* YMn2Co2 in I4/mmm, +1% biaxial strain in the (110) plane: PBEsol+DMFT largest persistent d-electron local moment in the paramagnet 3.301 μ_B, largest instantaneous d-electron local moment 3.519 μ_B
* Sn2In3Ni4Sb in P3m1, trigonal, biaxial ε∥ = -1.2%, (0001) plane: PBEsol+DMFT largest persistent d-electron local moment in the paramagnet 0.038 μ_B, largest instantaneous d-electron local moment 0.963 μ_B, mass enhancement factor 1.165
* NbSiSe in P4/nmm, tetragonal, biaxial ε∥ = -1.6%, (001) plane: PBEsol+DMFT largest persistent d-electron local moment in the paramagnet 0.077 μ_B, largest instantaneous d-electron local moment 1.704 μ_B, mass enhancement factor 1.092
* CoTeBr in P3m1, trigonal: PBEsol+DMFT largest persistent d-electron local moment in the paramagnet 0.000 μ_B, largest instantaneous d-electron local moment 1.359 μ_B
* Al3PtFe2 in P4/mmm, tetragonal, [100] axis strained uniaxially by +2%: PBEsol+DMFT largest persistent d-electron local moment in the paramagnet 0.346 μ_B, largest instantaneous d-electron local moment 1.645 μ_B, mass enhancement factor 1.464
* Ni7Mn in R-3m, rhombohedral, in the MnPd7 lattice: PBEsol+DMFT largest persistent d-electron local moment in the paramagnet 4.058 μ_B, largest instantaneous d-electron local moment 4.132 μ_B
* L12 Pd3Cr: PBEsol+DMFT largest persistent d-electron local moment in the paramagnet 4.287 μ_B, largest instantaneous d-electron local moment 4.383 μ_B
* VTa2SiC4 in P3m1, trigonal, in the Ta2NbSiC4 lattice: PBEsol+DMFT largest persistent d-electron local moment in the paramagnet 0.311 μ_B, largest instantaneous d-electron local moment 1.750 μ_B, mass enhancement factor 1.130
* HfV2C2 in R-3m: PBEsol+DMFT largest persistent d-electron local moment in the paramagnet 0.115 μ_B, largest instantaneous d-electron local moment 1.754 μ_B, mass enhancement factor 1.196
* AlB2-type manganese diboride, +1.12% shear deformation between [1-100] and [0001]: PBEsol+DMFT largest persistent d-electron local moment in the paramagnet 1.802 μ_B, largest instantaneous d-electron local moment 2.493 μ_B
* Sn2Ga4FeSc2 in I4/mmm, tetragonal: PBEsol+DMFT largest persistent d-electron local moment in the paramagnet 0.188 μ_B, largest instantaneous d-electron local moment 1.725 μ_B, mass enhancement factor 1.161
* ZrCo6P4 in P-6m2, -1.2% biaxial strain in the (10-10) plane: PBEsol+DMFT largest persistent d-electron local moment in the paramagnet 0.180 μ_B, largest instantaneous d-electron local moment 1.372 μ_B, mass enhancement factor 1.364